Simulation summary

Compound; System; Theory; Remark; E_sub (no ZPE or thermal corrections) [kJ mol⁻¹]; Enthalpy of sublimation at 298 K, estimated as the static sublimation energy minus 2RT [kJ mol⁻¹]; D4 dispersion contribution to the static sublimation energy [kJ mol⁻¹]
solid Mn(hfac)2(H2O)2; molecular crystal, C2/c, Z = 2 (primitive cell), ordered model of the disordered structure; PBE0-D4//rev-vdW-DF2; the same calculation in rev-vdW-DF2 missed its lab check on differences between like compounds; 171.5; 166.5; 106.3
solid Zr(CH2tBu)(C5H5)2(Me) (CH2tBu has SMILES CC(C)(C)[CH2-]); Pbca molecular crystal, 8 f.u. per primitive cell; r2SCAN-D4//rev-vdW-DF2; the same calculation in rev-vdW-DF2 missed its lab check on differences between like compounds; 100.6; 95.6; 64.2